Computed values

HSE06 run on baddeleyite-type HfO2, substitutional sulfur impurity at the oxygen site, charge -1, spin 1/2, on the O site with 3 Hf at a mean 2.08 Å, about C1 symmetry, nucleus: Hf with 7 O at 2.06 to 2.27 Å, 3.13 Å from the atom with the most spin (remark: hardly checked against measurements for such a metal; the orbital term is left out, and may be large; the isotropic part lacks core polarization) finished: ¹⁷⁷Hf HFC principal value A_ii (lowest in magnitude) = -10.4 MHz, ¹⁷⁷Hf principal hyperfine coupling constant (middle by magnitude) = -26.2 MHz, largest-magnitude principal value of the ¹⁷⁷Hf hyperfine tensor = -30.7 MHz
HSE06 run on monoclinic HfZrO4 (space group No. 7), substitutional antimony impurity at the hafnium site, polar orthorhombic phase, Hf and Zr in alternate (001) planes, charge -2, spin 1/2, about C1 symmetry, nucleus: Hf with 7 O at 2.01 to 2.22 Å, 3.44 Å from the atom with the most spin (remark: hardly checked against measurements for such a metal; this charge is never the stable one; a lower, rearranged state exists; the isotropic part lacks core polarization) finished: ¹⁷⁷Hf HFC principal value A_ii (lowest in magnitude) = 12.6 MHz, ¹⁷⁷Hf principal hyperfine coupling constant (middle by magnitude) = 14.2 MHz, largest-magnitude principal value of the ¹⁷⁷Hf hyperfine tensor = 15.4 MHz